Within DFT-LDA, P21/c HfO$_{2}$ (coherent with the (011) plane of the polar phase at +2% biaxial strain, in its own most stable orientation) (remark: not checked against measurements) is found to have a ΔE vs. polar Pca21 film of 21.4 meV per formula unit.
the P21/c monoclinic phase of Hf$_{0.5}$Zr$_{0.5}$O$_{2}$ with La dopants at 6.25% of cation sites and charge-neutralizing O vacancies at 1.56% of sites (on a (111) polar-phase template at 0% epitaxial strain, in its own energetically favored orientation, one Hf$_{15}$Zr$_{15}$La$_{2}$O$_{63}$ quasirandom configuration) was studied in DFT-LDA (remark: not checked against measurements; the monoclinic phase is strongly distorted), where its ΔE vs. polar Pca21 film equals 63.4 meV per formula unit.
Within HSE06 on r2SCAN+rVV10 geometries, monoclinic (P21/c) ZrO2 with Ti on 6.25% of the cation sites (clamped to the polar phase's (001) plane at +1% biaxial strain, in its own lowest orientation, one quasi-random Zr30Ti2O64 cell) (remark: not checked against measurements) is found to have a ΔE vs. polar Pca21 film of -49.2 meV per formula unit.
tetragonal (P42/nmc) HfO2 with Ca on 3.12% of the cation sites and compensating vacancies on 1.56% of the O sites (clamped to the polar phase's (111) plane at -2% biaxial strain, in its own lowest orientation, one quasi-random Hf31CaO63 cell) was studied in DFT-LDA (remark: the same calculation in r2SCAN+rVV10 missed its lab check; the tetragonal cell is distorted, and is tetragonal only on average), where its ΔE vs. polar Pca21 film equals 22.2 meV per formula unit.